According to DFT (PBEsol), ordered BaSe$_{0.8}$Te$_{0.2}$ (I4/m) has an elastic stiffness coefficient c$_{33}$ of 88.83 GPa, an elastic stiffness coefficient c$_{44}$ of 14.20 GPa, a Hill-averaged Poisson ratio of 0.263, an aggregate compressional wave velocity V$_P$ of 3.604 km s⁻¹, a polycrystalline shear wave velocity of 2.044 km s⁻¹ and an elastic Debye temperature θ$_D$ of 204.0 K.
According to PET-MAD-S 1.6 (machine-learned potential), SrPbCl$_6$ (R$\bar{3}$) has a lowest zone-centre optic mode frequency (negative when imaginary) of 33.97 cm^-1.
According to DFT (PBEsol), CoPtAl$_2$ (P2$_1$) (-1.5% uniaxial strain along [100]) has a cell length a of 4.644 angstrom, a b-axis length of 4.769 angstrom, a length of lattice vector c of 4.748 angstrom, a mass density of 9.728 g cm⁻³, an avg. NN distance r$_{NN}$ of 2.426 angstrom and a d$_{min}$(Co–first shell) of 2.405 angstrom.
At the HSE06 hybrid DFT level, NaFeAlH$_6$ (P312) (+0.75% biaxial strain in the (0001) plane) (remark: doubtful) shows a hole conductivity effective mass (directional harmonic mean) of 7.182 mₑ.